W(100) without adsorbates, one impact of a neutral 15 eV He atom, incident along the normal, on a line that passes 0.70 Å from W at the top and 1.57 Å from W 1.5 Å below the top, slab at 0 K, at the moment of the greatest force on the projectile by r²SCAN+rVV10 on r²SCAN geometries (remark: not checked against measurements; one trajectory, not a mean) -> system potential energy measured from that of the unperturbed target and the free projectile 10.03 eV
dissociation of SiCl₂OC(CH₃)(CHC(CH₃)(O))* into acac* and SiCl₂* on Si-terminated NiSi₂(111), acac: acetylacetonate by r²SCAN+rVV10//rev-vdW-DF2 (remark: not checked against measurements) -> ΔE_rxn (species adsorbed separately) 1.11 eV